1. amorphous InGa3Zn2O8 capped with amorphous HfO2, O atom (bonded to 1 Ga at 1.90 Å, 1 Zn at 1.99 Å and 1 Hf at 2.03 Å; 3.1 Å from the defect's centre; 0.2 Å into the amorphous InGa3Zn2O8 from the interface) at a Ga vacancy with added 3 H (charge 0; 2.5 Å into the amorphous InGa3Zn2O8 from the interface) in a stack: PBEsol ΔSCF on HSE06 geometries (remark: atoms' shifts narrowly missed their lab check; one small model of the interface) ΔEB(O 1s) relative to the same atom in the defect-free system 0.07 eV, O 1s initial-state shift referenced to the same atom without the defect 0.02 eV, final-state component of the O 1s CLS vs. the same atom in the defect-free cell 0.05 eV